Calculations on amorphous Hf91Si9 oxynitride with 22% N with r2SCAN+rVV10 (remark: a learned potential made the glass; this method failed its lab check; its conductivities tend to be low) yield an Allen–Feldman thermal conductivity κAF at 300 K of 0.771 W m⁻¹ K⁻¹ and a thermal diffusivity a (T = 300 K) of 0.315 mm²/s.
With r2SCAN+rVV10, we obtain for non-crystalline 74.9HfO2–17Al2O3–8.2ZrO2 (mol%) (remark: a learned potential made the glass; this method failed its lab check; its conductivities tend to be low) an Allen–Feldman thermal conductivity κAF at 300 K of 0.872 W m⁻¹ K⁻¹ and a thermal diffusivity a (T = 300 K) of 0.343 mm²/s.
Calculations on non-crystalline Hf0.6Al0.2Zr0.14Si0.06O0.778N0.748 with r2SCAN+rVV10 (remark: a learned potential made the glass; this method failed its lab check; its conductivities tend to be low) yield an Allen–Feldman thermal conductivity κAF at 300 K of 0.787 W m⁻¹ K⁻¹ and a thermal diffusivity a (T = 300 K) of 0.326 mm²/s.
Calculations on amorphous Ti91Ta9 oxide with r2SCAN+rVV10 (remark: a learned potential made the glass; this method failed its lab check; its conductivities tend to be low) yield an Allen–Feldman thermal conductivity κAF at 300 K of 1.14 W m⁻¹ K⁻¹ and a thermal diffusivity a (T = 300 K) of 0.431 mm²/s.